DFT results

HISS run on 4H-silicon carbide, S dopant on a C site adjacent to a C-site vacancy, at two h-type C lattice sites, spin moment 1 μB in the +1 charge state and 0 μB in the 0 charge state (remark: such values missed their lab check) finished: emission bandwidth at 0 K for electron capture by a center of charge +1 = 0.40 eV, PL FWHM (0 K, hole capture, initial charge 0) = 0.39 eV
HISS run on rhombohedral LaAlO3 (space group R-3c), Mn on Al's site, net spin 3 μB at charge +1 and 4 μB at charge 0 (remark: a lower electronic state was found; such values missed their lab check) finished: PL FWHM (0 K, hole capture, initial charge 0) = 0.59 eV